DFT results

Calculations on a N-on-B antisite in hexagonal boron nitride (at the measured lattice, charge -1, spin 1/2, about Cs symmetry, nucleus: B with 3 N at 1.44 to 1.46 Å, 4.45 Å from the atom with the most spin, mean of 2 alike) with HSE06 (remark: a lower, rearranged state exists) yield a nuclear quadrupole coupling constant of ¹¹B of 3.65 MHz, an asymmetry parameter of the electric-field-gradient (EFG) tensor of 0.12, a net unpaired spin inside the atomic Voronoi polyhedron of 0.002 electrons and a PAW-sphere p spin population of the atom of 0.001 electrons.